Sn3In5Au2 (P1)
functional: PET-OMat-S (machine-learned potential)
formation energy per atom: -0.12 eV/atom

PdAu2Ga (Fmmm)
functional: r²SCAN
unit-cell parameter a: 7.781 Å
lattice constant b: 7.955 Å
unit-cell edge length c: 8.424 Å
volumetric mass density: 14.52 g/cm³
average nearest-neighbor distance ⟨d_NN⟩: 2.608 Å

HgCaF4 (P4/mmm)
functional: r²SCAN
compression modulus: 98 GPa

PbInCuTe3Se (P1)
functional: PET-OMAD-S (machine-learned potential)
lowest Γ-point phonon frequency excluding acoustic modes (imaginary reported as negative): 34.52 cm^-1

Zn4MgSTe4 (I-4)
functional: HLE16
directionally averaged hole effective mass (harmonic mean): 0.472 m_e

ordered Sn0.1Ge0.9 (Cm)
functional: r²SCAN
unit-cell parameter a: 13.52 Å
lattice constant b: 4.077 Å
unit-cell edge length c: 9.990 Å
volumetric mass density: 5.351 g/cm³
average nearest-neighbor distance ⟨d_NN⟩: 2.473 Å
angle between the a and c axes of the conventional cell: 119.4 degrees

AgNa2Cl3 (Immm), (001) plane strained biaxially by -1%
functional: r²SCAN+rVV10
average volume per atom: 21.1 Å3/atom

BiRbSeTe (R3m)
functional: HSE
calculated energy band gap: 1.70 eV